Formula, Symmetry, System, Method, Result
Mn2Sn3O8, C2/m, "(110) surface, 10.5 Å film", hybrid DFT (HSE06), largest single-site spin moment (m_max) 4.361 Bohr magnetons
Sc2InN3, Pmmm, -, DFT (r2SCAN), lattice parameter a 3.221 Å; length of lattice vector b 4.571 Å; lattice parameter c 9.630 Å
CuTa5, #2, -, DFT (PBEsol), DOS near EF (about ±0.4 eV) 0.845 states/eV per atom
Sc2MgCSb, #10, -, OFR2, DOS near EF (about ±0.4 eV) 0.466 states/eV per atom
BaCu2Sb2Se6, P-1, "Bi substituting for Se (next to 1 Cu and 2 Sb), 1 in 18", DFT (r2SCAN), average bond length at the dopant site (3 nearest neighbors) 2.906 Å; ΔV/V (per-atom volumes) -1.132 %
In3Mg2Ca3, #71, -, DFT (PBEsol), enthalpy of formation -0.34 eV per atom
Y2Ti2O5S2 (YTOS), #139, "(101)-oriented surface, 3.7 Å thick layer", hybrid DFT (HSE06), γ_surf 0.70 J/m²
Zn2Cu7Y3, #12, "Sc on the Y site (16-fold site), 1 out of 9", vdW-DF3-opt1, DOS near EF (about ±0.4 eV) 0.590 states/eV per atom
AlInAsSb, #31, "(110)-oriented surface, 11.2 Å thick layer", SCAN+rVV10, calculated band gap 1.20 eV
MoNbW6Ta2, #38, -, DFT (PBEsol), longitudinal acoustic velocity (polycrystalline average) 5.115 km s⁻¹; transverse sound velocity vt of the polycrystalline aggregate 2.695 km s⁻¹; Debye temperature (elastic) 355.1 K
Pt2Cu, -, "(0001) film, about 13 Å thick, with Ni for the outermost Pt", DFT (PBEsol), work function 5.02 eV
BiAgF5, #15, "Hg on the Ag site, 1 out of 4", hybrid DFT (HSE06), DOS near EF (about ±0.4 eV) 0.142 states/eV per atom
Ir4Mg, #87, "(110)-oriented surface, 8.6 Å thick layer", hybrid DFT (HSE06), work function 5.16 eV
Cu4Pd8La, #12, "neutral Pd self-interstitial, relative to the pure elements, supercell of 26 atoms", DFT (PBEsol), E_form 2.30 eV
ordered Mg0.4Cd0.6S, #166, -, r2SCAN+D4, calculated band gap 1.59 eV
Zn2CaSb2, #164, "(10-11)-oriented surface, 6.8 Å thick layer", DFT (r2SCAN), CBM depth below vacuum 3.46 eV
LaSc2NO2, P-3m1, "(11-20) surface, 8.0 Å film", hybrid DFT (HSE06), calculated band gap 0.00 eV
Ru4Cs2AsP3, #38, -, SevenNet-0 (machine-learned potential), average volume per atom 23.7 Å^3/atom
ZnHgCdS3, #4, "(100)-oriented surface, 12.0 Å thick layer", BEEF-vdW, CBM depth below vacuum 4.66 eV
Hf2TiNbSi8, C222, -, BEEF-vdW, DOS near EF (about ±0.4 eV) 0.275 states/eV per atom
SnGe11, #146, "neutral Ge-site vacancy (site 4 of 7), cell size N_atoms = 48", HSE03, DOS near EF (about ±0.4 eV) 0.135 states/eV per atom
CsRbCd2P2, P-3m1, "(11-20) surface, 11.0 Å film", hybrid DFT (HSE06), CBM depth below vacuum 2.46 eV
Pt2FeTa, #139, -, MACE-MPA-0 (machine-learned potential), incompressibility 250 GPa
AgYLaMg, #99, "Pb on the Mg site, 1 out of 8", DFT (PBEsol), ΔE_sub -1.17 eV